Simulation summary

According to HISS, the V_O-Hf_In complex in InGaZnO₄ (P2/m, No. 10) (ordered cations, In site: 6 O, ⟨d⟩ = 2.19 Å, O site: 1 Ga + 3 In, ⟨d⟩ = 2.15 Å, M = 0 μB (q = +3) and 1 μB (q = +2)) (remark: one charge is never the lowest (negative U); the pair isn't bound at some charges; this method missed its lab check) has a charge-state transition level (+3/+2) referenced to the VBM of 3.44 eV and a charge-state transition level (+3/+2) under the CBM of 0.60 eV.

At the HSE level, the Hᵢ-B_Si complex in α-quartz SiO₂ (total magnetic moment 1 μB for q = +1 and 0 μB for q = 0) shows a charge-state transition level (+1/0) referenced to the VBM of 0.13 eV and a charge-state transition level (+1/0) under the CBM of 7.69 eV.